Simulation summary

PBEsol run on monoclinic Sc2In2AlGaN6 in Cm, monoclinic finished: harmonic average of the effective mass of holes over crystal directions = 1.040 m₀, formation energy referenced to the Cm phases of ScInAlN3 and ScInGaN3 = 1.031 meV per atom
r2SCAN+D3(BJ) run on Janus SnSSe, 2D sheet, N = 3 layers finished: harmonic average of the effective mass of holes over crystal directions = 0.429 m₀